Simulation summary

Q: What does HSE06 ΔSCF on r2SCAN+rVV10 geometries give for a C atom (in a molecule with no bond to the surface; bonded to 3 H and C) of intact adsorbed acetic acid on amorphous SiO$_{2}$ with 4.1 OH groups/nm² (coverage 0.69 per nm²) (remark: its lab check passed, but had no case like this; one small patch, and a learned potential made the glass; the surface is metastable, as it has a lower form)?
A: The core-level C 1s binding energy (from the vacuum level of the adsorbate-free surface, calibrated to one measured line) is 291.19 eV.